Simulation summary

## CsRbSi4O9 in P6_3
r²SCAN results
density: 4.07 g/cm³
energy above competing phases: 24 meV/atom
cohesive energy: 5.88 eV/atom

## In2ZrN2 in P-3m1
r²SCAN results
volume: 17.6 Å³ per atom

## BOI in Pnma
an optimally tuned hybrid (PBE-based) results
tuned share of exact exchange at short range: 53.7 %
spread of the Wannier function that it's tuned on: 2.08 Å²

## AgInTe2 in P-4m2
r²SCAN+rVV10 results
density: 5.93 g/cm³
energy above competing phases: 9 meV/atom
cohesive energy: 3.00 eV/atom
expt.: AgInTe2 (I-42d): cohesive energy = 2.68 eV per atom (heat of atomization); AgInTe2 (chalcopyrite, I-42d): density = 6.12 g/cm³ (X-ray)

## Ti2MoFe in Fm-3m
r²SCAN results
volume: 14.6 Å³ per atom

## theta-Al2O3 in C2/m
r²SCAN results
density: 3.62 g/cm³
cohesive energy: 6.43 eV/atom
expt.: density = 3.56 g/cm³ (θ, 293 K); Al2O3 (phase not stated): cohesive energy = 6.386 eV per atom (heats of formation)

## Ba3GeO in R-3
r²SCAN+rVV10 results
net moment: 0.00 μB per atom

## Ba3B2N4 in Pm-3m
r²SCAN results
density: 4.67 g/cm³
energy above competing phases: 16 meV/atom
cohesive energy: 5.39 eV/atom

## ZrTaC2 in R-3m
GGA-PBEsol results
net moment: 0.00 μB per atom

## ScTi2W4C7 in R-3m
r²SCAN results
energy of formation: -0.50 eV per atom

## SrCa12Bi4Se2Br10 in I4/mmm, (110) surface plane
r²SCAN results
surface energy: 0.66 J/m²

## LiMg8Zn8Si16P31 in P1
LAK results
volume: 20.2 Å³ per atom

## Ag2CdSiSe3S in Cm, (010) surface
RPBE results
remark: relaxed again to a volume 9% larger than its try's
adsorption energy of C by RPBE: 4.28 eV

## AgZnSiO2(BO3) in P6_5
r²SCAN results
density: 3.16 g/cm³
energy above competing phases: 115 meV/atom
cohesive energy: 5.29 eV/atom

## Ta2Te3S in P-3m1
r²SCAN+rVV10 results
bulk modulus: 40 GPa

## RuSbTe in Pnma, (011) surface plane
r²SCAN results
work function: 4.68 eV